Crystal	System	Theory	Remark	Stable defect charge from VBM to CBM of amorphous InGaZnO₄ [e]
interstitial H near the interface in model 2 of a-SiO₂ on a-InGaZnO₄	5.0 Å into the amorphous SiO2 from interface 2, bonded to 1 O at charge +1, bonded to 1 Si at charge -1	HSE06	one site in one model; shallow levels aren't counted	1